## Na$_3$InSb$_2$ (space group P2$_1$/c, no. 14), substitutional tin impurity at the antimony site (site 3 of 4), on 1 of 16 sublattice sites
r²SCAN+rVV10 results
substitution energy E$_{sub}$: 1.2 eV

## CoAg (space group R$\bar{3}$m, no. 166), substitutional manganese impurity at the cobalt site, on 1 of 16 sublattice sites
r²SCAN results
remark: doubtful: it includes the strain energy of another functional's geometry
substitution energy E$_{sub}$: -0.8 eV